{"compound": "reaction of NbF5 with SiHCl3 to form Nb(SiCl3)F4 and HF in the gas phase", "method": "transition-state theory with Eckart tunneling on r2SCAN-D4//ωB97X-D3(BJ)", "remark": "not checked against measurements", "log10 of the rate constant in cm³ molecule⁻¹ s⁻¹ (100 °C, high-pressure limit)": -36.7, "log10 of the rate constant in cm³ molecule⁻¹ s⁻¹ (200 °C, high-pressure limit)": -32.1, "log10 of the rate constant in cm³ molecule⁻¹ s⁻¹ (300 °C, high-pressure limit)": -29.0, "log10 of the rate constant in cm³ molecule⁻¹ s⁻¹ (400 °C, high-pressure limit)": -26.8}
{"compound": "gas-phase reaction HfCpCl3 + cyclo[NHSiH2NHSiH2] → Hf(NHSiH2NHSiH2(cyclo[CHCHCHCHCH]))Cl3", "system": "second reactant: a molecular model of a silazane ring of two Si; surface modeled: silicon nitride", "method": "transition-state theory with Eckart tunneling on ωB97M-V//ωB97X-D3(BJ)", "remark": "not checked against measurements; another of the model's groups binds in the highest saddle, which may lie too low; a structure keeps a stray imaginary mode", "log10 of the rate constant in cm³ molecule⁻¹ s⁻¹ (100 °C, high-pressure limit)": -28.7, "log10 of the rate constant in cm³ molecule⁻¹ s⁻¹ (200 °C, high-pressure limit)": -26.2, "log10 of the rate constant in cm³ molecule⁻¹ s⁻¹ (300 °C, high-pressure limit)": -24.5, "log10 of the rate constant in cm³ molecule⁻¹ s⁻¹ (400 °C, high-pressure limit)": -23.3}
{"compound": "the gas-phase protolysis Rh(CH2CHCH2)(CO)2 + HCl → RhCl(CO)2 + CH3CHCH2", "method": "transition-state theory with Eckart tunneling on ωB97M-V//ωB97X-D3(BJ)", "remark": "this method missed its lab check on rates; a lower saddle may exist", "log10 of the rate constant in cm³ molecule⁻¹ s⁻¹ (100 °C, high-pressure limit)": -23.4, "log10 of the rate constant in cm³ molecule⁻¹ s⁻¹ (200 °C, high-pressure limit)": -21.3, "log10 of the rate constant in cm³ molecule⁻¹ s⁻¹ (300 °C, high-pressure limit)": -19.9, "log10 of the rate constant in cm³ molecule⁻¹ s⁻¹ (400 °C, high-pressure limit)": -18.9}
{"compound": "gas-phase reaction Al(CH3)3 + cyclo[NHSiH2NHSiH2] → Al(NHSiH2NHSiH2CH3)(CH3)2", "system": "second reactant: a molecular model of a silazane ring of two Si; surface modeled: silicon nitride", "method": "transition-state theory with Eckart tunneling on ωB97M-V//ωB97X-D3(BJ)", "remark": "not checked against measurements; a structure keeps a stray imaginary mode; overstated, as the saddle lies below the reactants", "log10 of the rate constant in cm³ molecule⁻¹ s⁻¹ (100 °C, high-pressure limit)": -12.2, "log10 of the rate constant in cm³ molecule⁻¹ s⁻¹ (200 °C, high-pressure limit)": -12.9, "log10 of the rate constant in cm³ molecule⁻¹ s⁻¹ (300 °C, high-pressure limit)": -13.3, "log10 of the rate constant in cm³ molecule⁻¹ s⁻¹ (400 °C, high-pressure limit)": -13.5}
{"compound": "gas-phase reaction Si(CH3)3(NHSi(CH3)3) + Si(OH)3(Si(OH)3) → Si(CH3)3(Si(OH)3) + Si(CH3)3(NHSi(OH)3)", "system": "second reactant: a molecular model of an oxygen vacancy, which is an Si-Si bond; surface modeled: silica", "method": "transition-state theory with Eckart tunneling on ωB97M-V//ωB97X-D3(BJ)", "remark": "not checked against measurements", "log10 of the rate constant in cm³ molecule⁻¹ s⁻¹ (100 °C, high-pressure limit)": -34.2, "log10 of the rate constant in cm³ molecule⁻¹ s⁻¹ (200 °C, high-pressure limit)": -31.0, "log10 of the rate constant in cm³ molecule⁻¹ s⁻¹ (300 °C, high-pressure limit)": -28.9, "log10 of the rate constant in cm³ molecule⁻¹ s⁻¹ (400 °C, high-pressure limit)": -27.4}
{"compound": "the gas-phase reaction Si(OCH3)3(CH2CH2CH3) + Si(OH)(NH2)3 → Si(NH2)3(OSi(OCH3)2(CH2CH2CH3)) + CH3OH", "system": "second reactant: a molecular model of a silanol on nitride; surface modeled: silicon nitride", "method": "transition-state theory with Eckart tunneling on r2SCAN-D4//ωB97X-D3(BJ)", "remark": "not checked against measurements", "log10 of the rate constant in cm³ molecule⁻¹ s⁻¹ (100 °C, high-pressure limit)": -26.8, "log10 of the rate constant in cm³ molecule⁻¹ s⁻¹ (200 °C, high-pressure limit)": -24.9, "log10 of the rate constant in cm³ molecule⁻¹ s⁻¹ (300 °C, high-pressure limit)": -23.6, "log10 of the rate constant in cm³ molecule⁻¹ s⁻¹ (400 °C, high-pressure limit)": -22.6}
{"compound": "gas-phase reaction Ru(cyclo[CHCHCHCHN])(EtCp) + C6H5OH → Ru(OC6H5)(EtCp) + cyclo[CHCHCHCHNH]", "system": "second reactant: a molecular model of a phenolic hydroxyl; surface modeled: an oxidised carbon mask, or a resist", "method": "transition-state theory with Eckart tunneling on PBE0-D3(BJ)//ωB97X-D3(BJ)", "remark": "not checked against measurements", "log10 of the rate constant in cm³ molecule⁻¹ s⁻¹ (100 °C, high-pressure limit)": -27.9, "log10 of the rate constant in cm³ molecule⁻¹ s⁻¹ (200 °C, high-pressure limit)": -25.3, "log10 of the rate constant in cm³ molecule⁻¹ s⁻¹ (300 °C, high-pressure limit)": -23.7, "log10 of the rate constant in cm³ molecule⁻¹ s⁻¹ (400 °C, high-pressure limit)": -22.5}
{"compound": "gas-phase protolysis Pt(MeCp)(CH3)3 + HI → Pt(CH3)3I + MeCpH", "system": "MeCpH: 1-methylcyclopentadiene", "method": "transition-state theory with Eckart tunneling on ωB97M-V//ωB97X-D3(BJ)", "remark": "this method missed its lab check on rates", "log10 of the rate constant in cm³ molecule⁻¹ s⁻¹ (100 °C, high-pressure limit)": -23.9, "log10 of the rate constant in cm³ molecule⁻¹ s⁻¹ (200 °C, high-pressure limit)": -21.8, "log10 of the rate constant in cm³ molecule⁻¹ s⁻¹ (300 °C, high-pressure limit)": -20.4, "log10 of the rate constant in cm³ molecule⁻¹ s⁻¹ (400 °C, high-pressure limit)": -19.4}
{"compound": "reaction of Co(CH2CHCH2)(CO)3 with Si2H6 to form Co(SiH3)(CO)3 and SiH3CH2CHCH2 in the gas phase", "method": "transition-state theory with Eckart tunneling on PW6B95-D3(BJ)//ωB97X-D3(BJ)", "remark": "not checked against measurements; part of the path wasn't followed, so the barrier may be higher", "log10 of the rate constant in cm³ molecule⁻¹ s⁻¹ (100 °C, high-pressure limit)": -26.6, "log10 of the rate constant in cm³ molecule⁻¹ s⁻¹ (200 °C, high-pressure limit)": -24.1, "log10 of the rate constant in cm³ molecule⁻¹ s⁻¹ (300 °C, high-pressure limit)": -22.4, "log10 of the rate constant in cm³ molecule⁻¹ s⁻¹ (400 °C, high-pressure limit)": -21.2}
{"compound": "protolytic ligand substitution of Zn(C2H5)2(g) with CH3CH(CH3)OH(g) that produces Zn(CH3CH(CH3)O)(C2H5)(g) and releases C2H6(g)", "method": "transition-state theory with Eckart tunneling on r2SCAN-D4//ωB97X-D3(BJ)", "remark": "the same calculation in ωB97M-V missed its lab check on rates", "log10 of the rate constant in cm³ molecule⁻¹ s⁻¹ (100 °C, high-pressure limit)": -21.2, "log10 of the rate constant in cm³ molecule⁻¹ s⁻¹ (200 °C, high-pressure limit)": -20.1, "log10 of the rate constant in cm³ molecule⁻¹ s⁻¹ (300 °C, high-pressure limit)": -19.4, "log10 of the rate constant in cm³ molecule⁻¹ s⁻¹ (400 °C, high-pressure limit)": -18.9}
{"compound": "the gas-phase protolysis NiCp2 + HCOOH → Ni(HCOO)Cp + CpH", "method": "transition-state theory with Eckart tunneling on PW6B95-D3(BJ)//ωB97X-D3(BJ)", "remark": "the same calculation in ωB97M-V missed its lab check on rates", "log10 of the rate constant in cm³ molecule⁻¹ s⁻¹ (100 °C, high-pressure limit)": -24.0, "log10 of the rate constant in cm³ molecule⁻¹ s⁻¹ (200 °C, high-pressure limit)": -22.0, "log10 of the rate constant in cm³ molecule⁻¹ s⁻¹ (300 °C, high-pressure limit)": -20.5, "log10 of the rate constant in cm³ molecule⁻¹ s⁻¹ (400 °C, high-pressure limit)": -19.5}
{"compound": "gas-phase oxidative addition Ru(chd)(CO)2 + H2O → RuH(chd)(OH)(CO)2", "system": "chd: 1,3-cyclohexadiene", "method": "transition-state theory with Eckart tunneling on ωB97M-V//ωB97X-D3(BJ)", "remark": "this method missed its lab check on rates; part of the path wasn't followed, so the barrier may be higher; may be far slower at low pressure", "log10 of the rate constant in cm³ molecule⁻¹ s⁻¹ (100 °C, high-pressure limit)": -27.4, "log10 of the rate constant in cm³ molecule⁻¹ s⁻¹ (200 °C, high-pressure limit)": -24.6, "log10 of the rate constant in cm³ molecule⁻¹ s⁻¹ (300 °C, high-pressure limit)": -22.6, "log10 of the rate constant in cm³ molecule⁻¹ s⁻¹ (400 °C, high-pressure limit)": -21.2}
{"compound": "gas-phase protolysis Cu(Me-amd) + N2H4 → Cu(NH2NH) + HMe-amd", "system": "HMe-amd: N,N'-dimethylacetamidine, Me-amd: N,N'-dimethylacetamidinate", "method": "transition-state theory with Eckart tunneling on ωB97M-V//ωB97X-D3(BJ)", "remark": "this method missed its lab check on rates; in ωB97M-V at 300 °C it's limited by the products' separation, so only an upper bound; overstated, as the saddle lies below the reactants; the pair may be trapped as a complex", "log10 of the rate constant in cm³ molecule⁻¹ s⁻¹ (100 °C, high-pressure limit)": -18.3, "log10 of the rate constant in cm³ molecule⁻¹ s⁻¹ (200 °C, high-pressure limit)": -16.1, "log10 of the rate constant in cm³ molecule⁻¹ s⁻¹ (300 °C, high-pressure limit)": -14.7, "log10 of the rate constant in cm³ molecule⁻¹ s⁻¹ (400 °C, high-pressure limit)": -13.7}
{"compound": "gas-phase oxidative addition Ru(PhEt) + H2O → RuH(PhEt)(OH)", "system": "PhEt: ethylbenzene", "method": "transition-state theory with Eckart tunneling on PBE0-D3(BJ)//ωB97X-D3(BJ) (ωB97X-V for some structures)", "remark": "the same calculation in ωB97M-V missed its lab check on rates; needs a change of spin, so may be far slower; may be far slower at low pressure", "log10 of the rate constant in cm³ molecule⁻¹ s⁻¹ (100 °C, singlet path, high-pressure limit)": -17.0, "log10 of the rate constant in cm³ molecule⁻¹ s⁻¹ (200 °C, singlet path, high-pressure limit)": -16.4, "log10 of the rate constant in cm³ molecule⁻¹ s⁻¹ (300 °C, singlet path, high-pressure limit)": -15.9, "log10 of the rate constant in cm³ molecule⁻¹ s⁻¹ (400 °C, singlet path, high-pressure limit)": -15.6}
{"compound": "the gas-phase reaction HCl + Si(OH)3(Si(OH)3) → SiH(OH)3 + SiCl(OH)3", "system": "second reactant: a molecular model of an oxygen vacancy, which is an Si-Si bond; surface modeled: silica", "method": "transition-state theory with Eckart tunneling on ωB97M-V//ωB97X-D3(BJ)", "remark": "not checked against measurements", "log10 of the rate constant in cm³ molecule⁻¹ s⁻¹ (100 °C, high-pressure limit)": -25.6, "log10 of the rate constant in cm³ molecule⁻¹ s⁻¹ (200 °C, high-pressure limit)": -23.1, "log10 of the rate constant in cm³ molecule⁻¹ s⁻¹ (300 °C, high-pressure limit)": -21.4, "log10 of the rate constant in cm³ molecule⁻¹ s⁻¹ (400 °C, high-pressure limit)": -20.2}
{"compound": "gas-phase oxidative addition CoCp(CO) + CH4 → CoH(CH3)Cp(CO)", "method": "transition-state theory with Eckart tunneling on CCSD(T)//ωB97X-D3(BJ)", "remark": "the same calculation in ωB97M-V missed its lab check on rates; needs a change of spin, so may be far slower; may be far slower at low pressure; its basis overbinds saddles with such heavy atoms, so the barrier is probably too low", "log10 of the rate constant in cm³ molecule⁻¹ s⁻¹ (100 °C, singlet path, high-pressure limit)": -17.1, "log10 of the rate constant in cm³ molecule⁻¹ s⁻¹ (200 °C, singlet path, high-pressure limit)": -16.4, "log10 of the rate constant in cm³ molecule⁻¹ s⁻¹ (300 °C, singlet path, high-pressure limit)": -15.9, "log10 of the rate constant in cm³ molecule⁻¹ s⁻¹ (400 °C, singlet path, high-pressure limit)": -15.5}
{"compound": "gas-phase silylation Mo((CH3)3CN)2(N(CH3)2)2 + Si2H6 → Mo((CH3)3CN)2(N(CH3)2)(SiH3) + SiH3N(CH3)2", "method": "transition-state theory with Eckart tunneling on ωB97M-V//ωB97X-D3(BJ)", "remark": "not checked against measurements", "log10 of the rate constant in cm³ molecule⁻¹ s⁻¹ (100 °C, high-pressure limit)": -27.7, "log10 of the rate constant in cm³ molecule⁻¹ s⁻¹ (200 °C, high-pressure limit)": -25.5, "log10 of the rate constant in cm³ molecule⁻¹ s⁻¹ (300 °C, high-pressure limit)": -24.0, "log10 of the rate constant in cm³ molecule⁻¹ s⁻¹ (400 °C, high-pressure limit)": -22.9}
{"compound": "gas-phase reaction Si(CH3)3(NHSi(CH3)3) + SiF(OH)(OSiH3)2 → Si(CH3)3(OSiF(OSiH3)2) + Si(CH3)3(NH2)", "system": "second reactant: a molecular model of a silanol beside a fluoride; surface modeled: silica", "method": "transition-state theory with Eckart tunneling on PBE0-D3(BJ)//ωB97X-D3(BJ)", "remark": "not checked against measurements", "log10 of the rate constant in cm³ molecule⁻¹ s⁻¹ (100 °C, high-pressure limit)": -25.6, "log10 of the rate constant in cm³ molecule⁻¹ s⁻¹ (200 °C, high-pressure limit)": -24.1, "log10 of the rate constant in cm³ molecule⁻¹ s⁻¹ (300 °C, high-pressure limit)": -23.1, "log10 of the rate constant in cm³ molecule⁻¹ s⁻¹ (400 °C, high-pressure limit)": -22.4}
{"compound": "gas-phase protolysis Ir(EtCp)(chd) + HI → Ir(chd)I + EtCpH", "system": "EtCpH: 1-ethylcyclopentadiene, chd: 1,3-cyclohexadiene", "method": "transition-state theory with Eckart tunneling on r2SCAN-D4//ωB97X-D3(BJ)", "remark": "the same calculation in ωB97M-V missed its lab check on rates", "log10 of the rate constant in cm³ molecule⁻¹ s⁻¹ (100 °C, high-pressure limit)": -22.9, "log10 of the rate constant in cm³ molecule⁻¹ s⁻¹ (200 °C, high-pressure limit)": -21.1, "log10 of the rate constant in cm³ molecule⁻¹ s⁻¹ (300 °C, high-pressure limit)": -19.8, "log10 of the rate constant in cm³ molecule⁻¹ s⁻¹ (400 °C, high-pressure limit)": -19.0}
{"compound": "the gas-phase reaction Ru(chd)(CO)2 + cyclo[NHSiH2NHSiH2] → RuH(cyclo[NSiH2NHSiH2])(chd)(CO)2", "system": "second reactant: a molecular model of a silazane ring of two Si; surface modeled: silicon nitride; chd: 1,3-cyclohexadiene", "method": "transition-state theory with Eckart tunneling on PBE0-D3(BJ)//ωB97X-D3(BJ)", "remark": "not checked against measurements; the pair has a much lower bound form, so the molecule may stay on the site instead; a structure keeps a stray imaginary mode", "log10 of the rate constant in cm³ molecule⁻¹ s⁻¹ (100 °C, high-pressure limit)": -24.5, "log10 of the rate constant in cm³ molecule⁻¹ s⁻¹ (200 °C, high-pressure limit)": -22.7, "log10 of the rate constant in cm³ molecule⁻¹ s⁻¹ (300 °C, high-pressure limit)": -21.4, "log10 of the rate constant in cm³ molecule⁻¹ s⁻¹ (400 °C, high-pressure limit)": -20.5}
{"compound": "the gas-phase abstraction Zn(C2H5)2 + OH → Zn(C2H4)(C2H5) + H2O", "method": "transition-state theory with Eckart tunneling on PBE0-D3(BJ)//ωB97X-D3(BJ)", "remark": "in ωB97M-V at 300 °C it's limited by collisions, so only an upper bound; overstated, as the saddle lies below the reactants", "log10 of the rate constant in cm³ molecule⁻¹ s⁻¹ (100 °C, high-pressure limit)": -9.2, "log10 of the rate constant in cm³ molecule⁻¹ s⁻¹ (200 °C, high-pressure limit)": -9.2, "log10 of the rate constant in cm³ molecule⁻¹ s⁻¹ (300 °C, high-pressure limit)": -9.2, "log10 of the rate constant in cm³ molecule⁻¹ s⁻¹ (400 °C, high-pressure limit)": -9.1}
{"compound": "protonolysis reaction RhF6(g) + N2H4(g) → Rh(NH2NH)F5(g) + HF(g)", "method": "transition-state theory with Eckart tunneling on PBE0-D3(BJ)//ωB97X-D3(BJ)", "remark": "the same calculation in ωB97M-V missed its lab check on rates; in ωB97M-V at 300 °C it's limited by collisions, so only an upper bound; overstated, as the saddle lies below the reactants", "log10 of the rate constant in cm³ molecule⁻¹ s⁻¹ (100 °C, high-pressure limit)": -9.4, "log10 of the rate constant in cm³ molecule⁻¹ s⁻¹ (200 °C, high-pressure limit)": -9.3, "log10 of the rate constant in cm³ molecule⁻¹ s⁻¹ (300 °C, high-pressure limit)": -9.3, "log10 of the rate constant in cm³ molecule⁻¹ s⁻¹ (400 °C, high-pressure limit)": -9.3}
{"compound": "gas-phase silylation MoH2Cp2 + SiH4 → MoH(SiH3)Cp2 + H2", "method": "transition-state theory with Eckart tunneling on PBE0-D3(BJ)//ωB97X-D3(BJ)", "remark": "not checked against measurements", "log10 of the rate constant in cm³ molecule⁻¹ s⁻¹ (100 °C, high-pressure limit)": -38.7, "log10 of the rate constant in cm³ molecule⁻¹ s⁻¹ (200 °C, high-pressure limit)": -33.5, "log10 of the rate constant in cm³ molecule⁻¹ s⁻¹ (300 °C, high-pressure limit)": -30.0, "log10 of the rate constant in cm³ molecule⁻¹ s⁻¹ (400 °C, high-pressure limit)": -27.6}
{"compound": "reaction of MoOCl3 with Si2H6 to form MoO(SiH3)Cl2 and SiH3Cl in the gas phase", "method": "transition-state theory with Eckart tunneling on ωB97M-V//ωB97X-D3(BJ)", "remark": "not checked against measurements", "log10 of the rate constant in cm³ molecule⁻¹ s⁻¹ (100 °C, high-pressure limit)": -27.6, "log10 of the rate constant in cm³ molecule⁻¹ s⁻¹ (200 °C, high-pressure limit)": -25.0, "log10 of the rate constant in cm³ molecule⁻¹ s⁻¹ (300 °C, high-pressure limit)": -23.3, "log10 of the rate constant in cm³ molecule⁻¹ s⁻¹ (400 °C, high-pressure limit)": -22.1}